Relaxed structures from a DFT study of the reaction Ru(cymene)(tmm)* → Ru(cyclo[C(C(CH3)2)CHCHC(CH3)CHCH])(tmm)* + H* on Ru(0001) precovered with 10.1 H per nm²

They can include metastable forms and reference structures, such as a clean host or a free molecule. Learned potentials proposed many of the starting structures, and made any amorphous part.

A slab (H16Ru100), relaxed in rev-vdW-DF2 with the first 50 atoms held:
116
Lattice="13.5531 0 0 -6.7765 11.7373 0 0 0 25" pbc="T T F"
Ru 0 1.565 6
Ru 2.711 1.565 6
Ru 5.421 1.565 6
Ru 8.132 1.565 6
Ru 10.842 1.565 6
Ru -1.355 3.912 6
Ru 1.355 3.912 6
Ru 4.066 3.912 6
Ru 6.777 3.912 6
Ru 9.487 3.912 6
Ru -2.711 6.26 6
Ru 0 6.26 6
Ru 2.711 6.26 6
Ru 5.421 6.26 6
Ru 8.132 6.26 6
Ru -4.066 8.607 6
Ru -1.355 8.607 6
Ru 1.355 8.607 6
Ru 4.066 8.607 6
Ru 6.776 8.607 6
Ru -5.421 10.955 6
Ru -2.711 10.955 6
Ru 0 10.955 6
Ru 2.711 10.955 6
Ru 5.421 10.955 6
Ru 1.355 0.782 8.138
Ru 4.066 0.782 8.138
Ru 6.777 0.782 8.138
Ru 9.487 0.782 8.138
Ru 12.198 0.782 8.138
Ru 0 3.13 8.138
Ru 2.711 3.13 8.138
Ru 5.421 3.13 8.138
Ru 8.132 3.13 8.138
Ru 10.843 3.13 8.138
Ru -1.355 5.477 8.138
Ru 1.355 5.477 8.138
Ru 4.066 5.477 8.138
Ru 6.777 5.477 8.138
Ru 9.487 5.477 8.138
Ru -2.711 7.825 8.138
Ru 0 7.825 8.138
Ru 2.711 7.825 8.138
Ru 5.421 7.825 8.138
Ru 8.132 7.825 8.138
Ru -4.066 10.172 8.138
Ru -1.355 10.172 8.138
Ru 1.355 10.172 8.138
Ru 4.066 10.172 8.138
Ru 6.777 10.172 8.138
Ru -0.001 1.565 10.258
Ru 2.71 1.565 10.268
Ru 5.422 1.563 10.271
Ru 8.136 1.562 10.268
Ru 10.846 1.563 10.256
Ru -1.355 3.914 10.253
Ru 1.355 3.914 10.268
Ru 4.064 3.912 10.265
Ru 6.78 3.912 10.266
Ru 9.49 3.912 10.267
Ru -2.712 6.259 10.262
Ru 0.003 6.26 10.262
Ru 2.714 6.26 10.273
Ru 5.421 6.264 10.251
Ru 8.129 6.261 10.274
Ru -4.068 8.606 10.262
Ru -1.353 8.607 10.265
Ru 1.36 8.604 10.26
Ru 4.073 8.608 10.262
Ru 6.77 8.609 10.262
Ru -5.423 10.954 10.257
Ru -2.71 10.955 10.269
Ru 0.004 10.953 10.268
Ru 2.717 10.952 10.257
Ru 5.422 10.954 10.27
Ru 12.2 0.774 12.327
Ru 4.102 5.49 12.343
Ru 6.743 5.49 12.342
Ru 2.746 7.844 12.346
Ru 5.422 7.821 12.322
Ru 8.1 7.846 12.344
Ru 4.078 10.164 12.326
Ru 6.768 10.166 12.325
Ru 1.322 0.764 12.361
Ru 4.067 0.779 12.392
Ru 6.78 0.779 12.392
Ru 9.523 0.763 12.362
Ru -0.021 3.099 12.363
Ru 2.732 3.139 12.39
Ru 8.114 3.139 12.393
Ru 10.865 3.1 12.364
Ru 5.422 3.151 12.363
Ru -1.356 5.454 12.385
Ru 1.38 5.489 12.396
Ru 9.465 5.491 12.397
Ru -2.729 7.837 12.389
Ru 0.019 7.837 12.389
Ru -4.1 10.169 12.362
Ru -1.354 10.177 12.392
Ru 1.393 10.167 12.363
H 1.31 2.322 13.412
H 9.53 2.323 13.412
H 4.061 2.365 13.434
H 6.781 2.368 13.434
H -2.702 4.682 13.412
H -0.012 4.682 13.41
H 2.729 4.715 13.427
H 8.111 4.715 13.426
H -1.356 7.037 13.4
H 1.377 7.057 13.425
H 9.461 7.057 13.425
H -2.733 9.382 13.422
H 0.021 9.38 13.423
H -4.121 11.716 13.42
H -1.356 11.732 13.44
H 1.41 11.716 13.421
